Calculated properties

Crystal & Case & Method & Remark & Quadrupole coupling C_Q of ¹⁷O [MHz] & Field-gradient asymmetry η \\
\hline
amorphous InGaZnO$_{4}$ (a-InGaZnO$_{4}$) & O atom (neighbours Ga at 1.85 Å (which has 5 O), In at 2.08 Å (4 O), In at 2.10 Å (6 O); 3.79 Å from the defect) at an O vacancy (charge 0; the missing O was bonded to 3 In and 1 Ga; nearest metals In at 1.9 Å, In at 2.0 Å, In at 2.5 Å, Ga at 2.5 Å and Ga at 2.9 Å) & r²SCAN & such values missed their lab check; a learned potential made the glass; the sign means little, as η is near 1 & 3.11 & 0.87 \\